Calculated properties

Compound & Space group & Theory & Result \\
\hline
Ba$_7$Cu$_4$S$_4$ (barium copper sulfide) & P-3m1 & GGA-PBE & mass density 4.59 g/cm3; ΔE vs. competing phases 23 meV per atom; cohesive energy (E$_{coh}$) 3.78 eV atom⁻¹; DOS(E$_F$) 0.36 per eV per atom \\
intermetallic ReRh$_2$Pt & Pmma & r2SCAN meta-GGA & mass density 17.04 g/cm3; ΔE vs. competing phases 28 meV per atom; cohesive energy (E$_{coh}$) 6.16 eV atom⁻¹; DOS(E$_F$) 0.97 per eV per atom \\
intermetallic MgPt$_2$Au & P4/nmm & r2SCAN meta-GGA & mass density 15.97 g/cm3; ΔE vs. competing phases 103 meV per atom; cohesive energy (E$_{coh}$) 4.57 eV atom⁻¹; DOS(E$_F$) 0.36 per eV per atom \\
vacancy-ordered double perovskite Rb$_2$SnBr$_6$ & - & r²SCAN+rVV10 & mass density 4.30 g/cm3; ΔE vs. competing phases -103 meV per atom; cohesive energy (E$_{coh}$) 2.96 eV atom⁻¹ \\